DFT results

1. low-density amorphous InGaZnO4 (5.24 g/cm³), O atom (bonded to 2 In, 1 Ga and 1 Zn; 3.39 Å from the defect) at an O vacancy holding one H (charge -1; as H on metal; the missing O was bonded to 1 In, 1 Ga and 1 Zn; nearest metals Zn at 1.6 Å, Ga at 2.1 Å, In at 2.7 Å, In at 3.6 Å and In at 3.7 Å): DFT (r2SCAN) (remark: not checked against measurements; a learned potential made the glass; metals trap two of the electrons, and in HSE06 such forms are almost never as stable as charge +1; includes a lasting rearrangement of the glass; without the cell's charged background, about 0.2 eV higher per unit of positive charge; with the core hole its sign may differ) initial-state O 1s core-level binding energy shift relative to the O average in the defect-free film 0.68 eV, O 1s BE shift (initial state only, same atom, defective minus pristine) 0.33 eV